First-principles data

orthorhombic Hf$_3$Si$_3$As$_8$ [Imm2, no. 44] was studied in r2SCAN meta-GGA, where its computed band gap equals 0.00 eV.
Within rev-vdW-DF2, orthorhombic ordered Hf$_{0.5}$Ti$_{0.5}$TaSi$_2$ [Pmm2, no. 25] (remark: doubtful: the cell isn't fully relaxed) is found to have a computed band gap of 0.00 eV.
Within r²SCAN+rVV10, W3NbS7Se [P3m1] (+1% biaxial strain in the (0001) plane) is found to have a computed band gap of 0.00 eV.
Within optB86b-vdW, cubic Cu$_2$AuSn [Fm-3m, no. 225] is found to have a computed band gap of 0.00 eV.
monoclinic TaW$_7$ [P2/m, no. 10] (-2.25% strain along the [001] axis, no transverse cell relaxation) was studied in DFT (PBEsol), where its computed band gap equals 0.00 eV.
monoclinic GeBiSbS$_4$ [Cm, no. 8] was studied in PBE0@PBE, where its computed band gap equals 0.82 eV.
Within r2SCAN meta-GGA, trigonal HfZr$_2$N$_3$ [P-3m1, no. 164] ([11-20] axis strained uniaxially by +2.4%) is found to have a computed band gap of 0.00 eV.
Within LAK, γ-MoC [P-6m2] is found to have a computed band gap of 0.00 eV. Experiment gives MoC (phase not stated) a band gap of 0 eV (a metal, no gap).
trigonal MgHg$_2$BeS$_4$ [P3m1, no. 156] was studied in HSE06@PBE, where its computed band gap equals 1.19 eV.
Within PBEsol+U, La2CrNiO6 [R-3] is found to have a computed band gap of 0.00 eV.
Within HSE06 hybrid DFT, monoclinic Ge$_2$Sc$_2$S$_2$Te$_3$ [Cm, no. 8] (pressure: 1.5 GPa) is found to have a computed band gap of 1.13 eV.
monoclinic Ta$_3$VO$_{10}$ [Pm, no. 6] was studied in PBE+U, where its computed band gap equals 1.60 eV.